Simulation summary

InAl$_3$P$_3$As [P3m1, no. 156] / WC / theoretical E$_g$ (direct): 1.536 eV
FeNi$_4$Zn$_2$Sn [P4/mmm, no. 123] / LDA (remark: not the ground state) / M$_{orb}$ for the most magnetic atomic species: 0.096 μ_B / Poisson's ratio (Hill): 0.402 / polycrystalline longitudinal elastic wave velocity v$_l$: 5.036 km s⁻¹ / isotropic aggregate V$_S$: 2.036 km s⁻¹ / Debye temperature Θ$_D$ from the average sound velocity: 301.1 K
Fe$_6$CoNi$_5$ [P2/m, no. 10], P = 3 GPa / PBEsol / net spin moment: 1.63 Bohr magnetons per atom
Ni$_4$GeSi$_3$ [P4mm, no. 99] / GFN1-xTB (tight binding) / B$_0$: 88 GPa
Zr$_5$CrN$_6$ [C2/m, no. 12] / HSE06 (remark: not the ground state) / E$_f$: -1.61 eV per atom
NiPt [Pmma], at 6 GPa / PBEsol+DMFT / max. long-lived d moment (PM state): 0.348 μ_B / largest instantaneous d-electron local moment: 1.066 μ_B / quasiparticle mass enhancement: 1.650
WPdNi2Ge2 [P4mm], +3.38% shear strain between [110] and [001] / r²SCAN / near-Fermi-level density of states (DOS, window half-width ≈ 0.2 eV): 0.750 states/eV per atom / strain energy: 2.585 meV atom⁻¹ / shear stress component: 1.812 GPa
Ga$_4$Al$_3$P$_6$As [R3m, no. 160], +0.5% (10-10) biaxial strain / PBEsol / direction-averaged hole mass m$_h$ (harmonic mean): 0.324 m0 / strain energy: 0.488 meV atom⁻¹ / average in-plane stress (tensile positive): 0.842 GPa
Pd12AuSn3 [P4/mmm] / MACE-MPA-0 (machine-learned potential) / Voigt–Reuss–Hill shear modulus: 50.16 GPa / Young's modulus (Voigt–Reuss–Hill average): 134.6 GPa / single-crystal elastic constant C11: 188.2 GPa / single-crystal elastic constant C12: 118.8 GPa / single-crystal elastic constant C13: 120.7 GPa / single-crystal elastic constant C33: 183.1 GPa
SrCa$_2$TeN$_4$ [Pmn2$_1$, no. 31] / HSE06 / theoretical E$_g$ (direct): 2.963 eV / median optical transition energy E$_{med}$: 7.886 eV
Co3PO8 [R-3m], at 20 GPa / revTPSS / near-Fermi-level density of states (DOS, window half-width ≈ 0.4 eV): 0.577 states/eV per atom / spin polarization near the Fermi level: -71.09 % / maximum spin magnetic moment on a single atom: 0.502 μ_B
CsLaSn$_2$O$_6$ [P4/mmm, no. 123] / SevenNet-0 (machine-learned potential) / volume: 14.3 Å^3/atom